First-principles data

## H interstitial in amorphous InGaZnO4, one H–Zn bond (1.62 Å) and one H–Ga bond (1.83 Å), first O neighbour of H at 2.48 Å, defect in the -1 charge state
r2SCAN meta-GGA results
remark: a learned potential made the glass; this method's wavenumbers just missed their lab check
highest-frequency H vibrational mode (harmonic): 1598 cm⁻¹
H Bader charge: -0.46 e